Calculated properties

Compound & Symmetry & System & Functional & Remark & Electron affinity (EA) [eV] & measured \\
\hline
Li4SSe & R-3m & (11-20) surface, 10.4 Å film & PBE & - & 2.11 & - \\
(11-20) Ga$_2$NAs surface & P3m1 & 5.4 Å thin film & PBEsol & - & 4.54 & - \\
(11-20) YAlN$_2$ surface & R-3m & 9.6 Å thin film & LDA & - & 2.26 & - \\
(110) tetragonal GeO$_2$ surface & - & 9.4 Å thin film & revPBE+D3 & - & 6.21 & - \\
(11-20) TiS surface & P-6m2 & 6.5 Å thin film & PBE & - & 3.79 & - \\
(0001) β-Sn$_3$N$_4$ surface & P6$_3$/m & 3.4 Å thin film & PBEsol & - & 4.90 & - \\
InI & Cmcm & (001) surface, 9.3 Å film & HSE06@PBE & - & 3.28 & - \\
(11-20) ordered In$_{0.5}$Ga$_{0.5}$As surface & P3m1 & 6.2 Å thin film & r2SCAN & - & 4.35 & - \\
(001) tetragonal LaNbO$_4$ surface & - & 8.6 Å thin film & PBE0@PBE & - & 1.72 & - \\
BN & P-6m2 & sheet, 1 layer & rev-vdW-DF2 & - & 1.68 & BN (cubic, F-43m): electron affinity -0.3 eV \\
Sb$_2$Se$_3$ & - & freestanding sheet & PBEsol & - & 4.41 & - \\
ordered WS$_{1.5}$Te$_{0.5}$ & Pmn2$_1$ & freestanding sheet, 2-layer & PBE+D3(BJ) & doubtful & 5.07 & - \\
ordered CuTe$_2$Br$_{0.5}$Cl$_{0.5}$ & - & freestanding sheet & HSE06 & - & 4.17 & - \\
(010) SnS surface & Pnma & 8.1 Å thin film & LDA & - & 4.31 & SnS (Pnma): electron affinity 3.65 eV (single crystal, 300 K, XPS and IPES) \\
(010) ordered GeS$_{0.5}$Te$_{0.5}$ surface & Cm & 12.1 Å thin film & HSE06 & - & 3.92 & - \\
sodium bismuth fluoride (NaBiF4) & R-3m & (11-20) facet, t_film = 6.0 Å & HSE06@PBE & - & 2.14 & - \\